First-principles data

Calculations on hexagonal Ge1 Ir1 Ni1 (P6₃/mmc) with PBEsol yield a formation energy of -0.16 eV/atom. With rev-vdW-DF2, we obtain for HfTa2C3 (P-3m1) (remark: doubtful: it includes the strain energy of another functional's geometry) a formation energy of -0.84 eV/atom. Calculations on hexagonal Co1 Fe6 Mo1 (P6̄m2) with PBEsol yield a formation energy of 0.04 eV/atom. With LDA, we obtain for trigonal S3 Se1 Sn1 Ta1 (P3m1) (remark: doubtful: it includes the strain energy of another functional's geometry) a formation energy of -0.62 eV/atom. Calculations on hexagonal Ge1 Pd4 Si1 (P6̄m2) with PBE (remark: doubtful: it includes the strain energy of another functional's geometry) yield a formation energy of -0.39 eV/atom. Calculations on tetragonal Nb1 O8 Si2 Y1 (I4̄) with LDA yield a formation energy of -3.32 eV/atom. Calculations on trigonal S2 Te2 Ti1 W1 (P3m1) with r2SCAN+D3(BJ) yield a formation energy of -0.76 eV/atom. Calculations on Pb3C2Ge (Imm2) with optB88-vdW yield a formation energy of 1.10 eV/atom. With PBE, we obtain for orthorhombic Al6 Co6 Tb1 (Immm) a formation energy of -0.43 eV/atom. Calculations on Hf4WSi5 (R-3m) with LDA (remark: doubtful: it includes the strain energy of another functional's geometry) yield a formation energy of -0.39 eV/atom. Calculations on CdI2-type FeBr₂ with LDA (remark: doubtful: it includes the strain energy of another functional's geometry) yield a formation energy of -0.60 eV/atom. As measured, it has a formation enthalpy of -0.8676 eV/atom (298 K). Calculations on Na3CuV3O8 (P-1) with PBE+U yield a formation energy of -2.12 eV/atom. Calculations on orthorhombic Ca2 Mn4 O8 Tm1 (Amm2) with PBE+U yield a formation energy of -2.48 eV/atom. Calculations on orthorhombic Cd1 Pb1 S1 Se1 (Amm2) with MACE-MPA-0 (machine-learned potential) (remark: doubtful: it includes the strain energy of another functional's geometry) yield a formation energy of -0.35 eV/atom. With SCAN, we obtain for MgZnO2 (Pmmn) (remark: doubtful: it includes the strain energy of another functional's geometry) a formation energy of -2.31 eV/atom. With LDA, we obtain for orthorhombic Mn1 Ni6 Pt1 (Pmm2) (remark: doubtful: it includes the strain energy of another functional's geometry) a formation energy of 0.00 eV/atom. Calculations on rhombohedral Pb1 Se2 Te2 Zn3 (R3m) with PBE yield a formation energy of -0.34 eV/atom. With LAK, we obtain for MgCd2Te3 (P3m1) a formation energy of -0.74 eV/atom. Calculations on Ga3AlAs3Sb (Pmm2) with LDA yield a formation energy of -0.27 eV/atom. With WC, we obtain for hexagonal Au1 Mg1 P1 (P6̄2m) (remark: doubtful: it includes the strain energy of another functional's geometry) a formation energy of -0.34 eV/atom. With PBE, we obtain for monoclinic Hf1 S8 Ti2 V1 (P2/m) (remark: doubtful: it includes the strain energy of another functional's geometry) a formation energy of -1.18 eV/atom. Calculations on Sn7C (P3m1) with PET-MAD-S 1.6 (machine-learned potential) yield a formation energy of 0.48 eV/atom. Calculations on AgGaO2 (I-42d) with r²SCAN yield a formation energy of -1.35 eV/atom. With PBE, we obtain for cubic CsHgCl₃ a formation energy of -1.19 eV/atom. Calculations on Tl2SnPbI6 (P4/mmm) with PBEsol yield a formation energy of -0.60 eV/atom. With PBEsol, we obtain for orthorhombic Ga1 Se1 Te1 Tl1 (Fmmm) a formation energy of -0.42 eV/atom. Calculations on tetragonal Au2 Ge1 Pb1 Se4 (I4̄) with PBE yield a formation energy of -0.13 eV/atom. With LDA, we obtain for rhombohedral Mg5 S1 Te4 (R3m) a formation energy of -0.93 eV/atom. Calculations on hexagonal Ba1 Mn2 O6 Sr1 (P6̄m2) (ferromagnetic configuration) with r²SCAN yield a formation energy of -2.59 eV/atom. Calculations on hexagonal Ge6 Ir6 Nb1 (P6/mmm) with MACE-MPA-0 (machine-learned potential) yield a formation energy of -0.11 eV/atom. With PET-MAD-S 1.6 (machine-learned potential), we obtain for tetragonal C1 Cd2 K4 S2 (P4/mmm) a formation energy of -0.11 eV/atom. Calculations on cubic Si1 Sn1 (Fm3̄m) with optB88-vdW yield a formation energy of 0.45 eV/atom.